the reaction Zn(C2H5)2* → Zn(C2H5)* + C2H5* on Mo(110) precovered with 2.3 acac per nm², 1.75 nm² cell, acac: acetylacetonate
functional: harmonic transition-state theory on optB88-vdW//rev-vdW-DF2
remark: the same calculation in rev-vdW-DF2 missed its lab check on clean surfaces' barriers; the layer has a lower arrangement that the search missed; may be too fast, as any rise to the separated fragments isn't counted
log₁₀ of the reaction probability per gas-surface collision at 300 °C, without blocking by the layer: 0.0

the reaction Ru(cymene)(tmm)* → Ru(CH2C(CH)CH2)(cymene)* + H* on Ru(0001) precovered with 1.9 tmm per nm², 1.59 nm² cell, cymene: p-cymene, tmm: trimethylenemethane
functional: harmonic transition-state theory on rev-vdW-DF2
remark: this method missed its lab check on clean surfaces' barriers; the barrier may be too low, as DFT didn't follow the whole path; any barrier to entering the layer is left out; may be too fast, as any rise to the separated fragments isn't counted
log₁₀ of the reaction probability per gas-surface collision at 300 °C, without blocking by the layer: -0.1

reaction IrCp(CO)2* → IrCp(CO)* + CO* on Ir(211) precovered with 7.7 CO per nm², slab area 1.82 × 10⁻¹⁴ cm² per cell
functional: harmonic transition-state theory on RPBE//rev-vdW-DF2
remark: may be too fast, as any rise to the separated fragments isn't counted
log₁₀ of the reaction probability per gas-surface collision at 300 °C, without blocking by the layer: -14.0

reaction Rh(acac)(cod)* → Rh(CH3C(O)CHC(CH2)O)(cod)* + H* on Rh(111) precovered with 5.1 O per nm², 1.57 nm² cell, acac: acetylacetonate, cod: 1,5-cyclooctadiene
functional: harmonic transition-state theory on r²SCAN+rVV10//rev-vdW-DF2
remark: the same calculation in rev-vdW-DF2 missed its lab check on clean surfaces' barriers; any barrier to entering the layer is left out; the slab's lower magnetic state isn't used; may be too fast, as any rise to the separated fragments isn't counted
log₁₀ of the reaction probability per gas-surface collision at 300 °C, without blocking by the layer: 0.0